Calculated properties

Crystal	Space group	Method	Result
monoclinic Pb2WO5 (lead tungsten oxide)	C2/m	r²SCAN	hole mass parallel to the c-axis 1.3 m₀; hole effective mass along b 1.7 m₀
cubic CrMnRuSn intermetallic	F-43m	r2SCAN with spin–orbit coupling	spin magnetization 0.20 T
orthorhombic Sr3Ca2Mg intermetallic	Cmmm	r²SCAN	principal EFG component Vzz at the Mg site -0.39 ×10²¹ V/m²; ηQ(Mg) 0.05; modulus of the magnesium nuclear quadrupole coupling e²Qq/h 1.88 MHz; highest ν_NQR(Mg) 0.564 MHz
monoclinic RbKMoS4 (rubidium potassium molybdenum sulfide)	P2_1/m	r2SCAN+rVV10	energy above hull (E_hull) 1 meV per atom; crystal binding energy relative to isolated atoms 3.99 eV/atom; mass density 2.91 g/cm3